Simulation summary

| formula | case | method | remark | result |
|---|---|---|---|---|
| SiCl<sub>2</sub> adsorbed on the amorphous HfO<sub>2</sub> surface carrying 6.7 OH per square nanometre | 0.84 intact molecules per nm² | r2SCAN+rVV10 | one small patch, and a learned potential made the glass; a bond of the surface opens | E<sub>def</sub>(surface) 2.15 eV; deformation energy of the adsorbate 0.31 eV; interaction term of the adsorption energy, with adsorbate and surface in their deformed geometries -4.54 eV; nonlocal correlation contribution to the adsorption energy (dispersion) -0.27 eV; ZPE change on adsorption 0.05 eV; largest harmonic wavenumber of the adsorbed species 858 cm⁻¹ |
| Ir(111) surface with a 1/4 ML (2×2) oxygen overlayer in fcc hollow sites | C atom (in CH3AlCl; bonded to 3 H and Al, and to Ir of the surface) of reacted AlMe2Cl (split into CH3AlCl (on Ir and O) and CH3 (on O)), adsorbate coverage of 0.98 per nm² | r2SCAN+rVV10 | other products may be lower | length of the shortest carbon–hydrogen bond 1.09 Å; largest bonded C–H distance 1.11 Å; d_C-Al 2.17 Å; C(adsorbate)-Ir(surface) bond distance 2.18 Å; z − z(top heavy atom of the adsorbate-free surface) 1.1 Å |